HSE predicts that Pd on Si's site in amorphous SiO2 (mean over sites) (remark: this method failed its lab check; a learned potential made the glass; HSE06 spreads holes too much in silica) has an E(+/0) - E_VBM of 0.88 eV, an E_CBM - E(+/0) of 6.62 eV, an E(0/-) - E_VBM of 2.82 eV, an E_CBM - E(0/-) of 4.67 eV, an E(-/2-) - E_VBM of 5.10 eV and an E_CBM - E(-/2-) of 2.39 eV. r²SCAN predicts that S on Zr's site in amorphous ZrO2 (mean over sites) (remark: the same calculation in HSE06 failed its lab check; a learned potential made the glass) has an E(2+/+) - E_VBM of 2.98 eV, an E(+/0) - E_VBM of 0.53 eV, an E(0/-) - E_VBM of 3.05 eV and an E(2+/0) - E_VBM of 1.75 eV. r²SCAN predicts that a substitutional Co impurity at the Ga site (Co_Ga) in glassy InGaZnO₄ (mean across sites) (remark: the same calculation in HSE06 failed its lab check; a learned potential made the glass) has an E(+/0) - E_VBM of 0.45 eV and an E(0/-) - E_VBM of 1.77 eV. r²SCAN gives an interstitial Au atom (Auᵢ) in glassy La₂O₃ (mean across sites) (remark: the same calculation in HSE06 failed its lab check; a learned potential made the glass) an E(3+/2+) - E_VBM of 0.91 eV, an E(2+/+) - E_VBM of 0.42 eV, an E(+/0) - E_VBM of 2.63 eV, an E(0/-) - E_VBM of 1.00 eV, an E(3+/+) - E_VBM of 0.67 eV and an E(+/-) - E_VBM of 1.81 eV. HSE gives a substitutional Sb impurity at the Ta site (Sb_Ta) in glassy Ta₂O₅ (mean across sites) (remark: this method failed its lab check; a learned potential made the glass) an E(0/2-) - E_VBM of 3.18 eV and an E_CBM - E(0/2-) of 1.71 eV. HSE gives a substitutional As impurity at the O site (As_O) in glassy HfSiO₄ (mean across sites) (remark: this method failed its lab check; a learned potential made the glass) an E(+/0) - E_VBM of 3.30 eV, an E_CBM - E(+/0) of 2.64 eV, an E(0/-) - E_VBM of 3.78 eV, an E_CBM - E(0/-) of 2.16 eV, an E(+/-) - E_VBM of 3.54 eV and an E_CBM - E(+/-) of 2.40 eV.